Crystal	Case	Method	Remark	Result
Si-N bond scission by aqueous H3PO4 in SiF3-NHSi(OH)3 (a model cluster for Si3N4)	3 additional explicit water molecules, 1 M etchant, associative mechanism	ωB97M-V/SMD//B3LYP-D4	this method missed its lab check	electronic energy of the reactant complex relative to the isolated reactants -50.4 kJ/mol; electronic energy of formation of the first intermediate (adduct) from the isolated reactants -71.9 kJ/mol; second-step (H transfer) transition-state electronic energy relative to the reactants at infinite separation -39.6 kJ/mol; INT2 (adduct) electronic energy relative to infinitely separated reactants -95.5 kJ/mol; Eel(TS3, Si–O forming) − Eel(separated reactants) -73.8 kJ/mol; electronic energy change from the isolated reactants to intermediate 3 (adduct) -122.4 kJ/mol
Ti–O bond cleavage in Ti(OH)F2-OTi(OH)3 (a cluster model of TiO2) by F⁻ in aqueous solution	3 additional explicit water molecules, 1 M etchant, pathway in which the metal first binds the incoming group	ωB97M-V/SMD//B3LYP-D4	this method missed its lab check; includes the metal's uptake of water; the metal may hold too few waters; forms with a further bridge, which can be much lower, were left out	electronic energy of the reactant complex relative to the isolated reactants -107.9 kJ/mol; ΔE_elec of TS1 (Ti–F formation, H transfer) vs. separated reactants -80.7 kJ/mol; electronic energy of the first intermediate (bond intact, new non-water ligand on the metal) relative to the separated reactants -132.3 kJ/mol; second-step (H transfer) transition-state electronic energy relative to the reactants at infinite separation -82.4 kJ/mol; electronic energy ΔE of intermediate 2 measured from the isolated reactants, with the bond retained and a new non-aqua ligand on the metal -136.3 kJ/mol; electronic energy of the exit-channel complex relative to the separated-reactant asymptote -109.8 kJ/mol
H3PO4-assisted hydrolysis of the Si–N bond in the SiCN cluster model SiF3-N(CH3)SiH3 in aqueous solution	3 additional explicit water molecules, 1 M etchant, associative mechanism	ωB97M-V/SMD//B3LYP-D4	this method missed its lab check	electronic energy of the reactant complex relative to the isolated reactants -32.7 kJ/mol; electronic energy of transition state 1 (silicon–oxygen bond formation) referenced to the infinitely separated reactants -31.9 kJ/mol; electronic energy of formation of the first intermediate (adduct) from the isolated reactants -46.5 kJ/mol; electronic energy of the second saddle point (2 H transferred) relative to the separated-reactant asymptote -28.4 kJ/mol; INT2 (adduct) electronic energy relative to infinitely separated reactants -91.1 kJ/mol; Eel(TS3, Si–O forming) − Eel(separated reactants) -77.3 kJ/mol
the aqueous cleavage of the Ge-O bond of Ge(OH)-OGeOH (a cluster model of GeO) by H3PO4	3 further explicit waters, etchant at 1 mol/L, associative path	ωB97M-V/SMD//B3LYP-D4	this method missed its lab check	electronic energy of the reactant complex relative to the isolated reactants -46.3 kJ/mol; electronic energy of formation of the first intermediate (adduct) from the isolated reactants -76.0 kJ/mol; second-step (H transfer) transition-state electronic energy relative to the reactants at infinite separation -70.3 kJ/mol; INT2 (adduct) electronic energy relative to infinitely separated reactants -87.1 kJ/mol; electronic energy of the exit-channel complex relative to the separated-reactant asymptote -83.3 kJ/mol